Calculated properties

Calculations on the reaction Si-O + HBr → Si-Br + H-O of one molecule with one Si-O bond in methylated silica glass (SiCOH) with equal numbers of methyl groups and Si atoms (simulation cell Si22C22O33H66) (at one 1.64 Å bond picked for a low transition state, with the attacked Si bonded to O at 1.62, O at 1.64, O at 1.65 and C at 1.84 Å, and the leaving O to 2 Si at an angle of 127° to the bond, at the transition state) with r2SCAN+rVV10 (remark: the glass is a bond-switching model) yield a q_Bader(attacked Si) of 2.98 e, a Bader charge on the leaving O atom of -1.50 e, an AIM charge on the bromine atom from the reactant molecule of -0.67 e and a transferred-H Bader charge of 0.64 e.

Calculations on an O atom (bonded to 3 Ga and 1 Zn; to 2 Ga and 1 Zn without the defect; 2.83 Å from the defect) at interstitial H (charge -1; as H on metal; nearest metals Ga at 1.6 Å, Zn at 1.8 Å, Ga at 2.9 Å, Ga at 3.2 Å and Zn at 3.2 Å) in amorphous Ga-Zn oxide (Ga:Zn = 2:1) with DFT (r2SCAN) (remark: such values missed their lab check; a learned potential made the glass; usually not the lowest form at this charge; includes a lasting rearrangement of the glass) yield a C_Q(¹⁷O) of 3.15 MHz and an electric-field-gradient (EFG) asymmetry η of 0.89.